{"formula": "elemental silicon", "case": "Ni–Al defect pair (Ni_i–Al_Si), charge 0, spin 1/2, about Cs symmetry, nucleus: Si with 4 Si at 2.36 Å, 5.88 Å from the atom with the most spin, mean of 2 alike", "xc": "DD-PBE0 on HSE06 geometries", "net unpaired spin inside the atomic Voronoi polyhedron [electrons]": 0.019}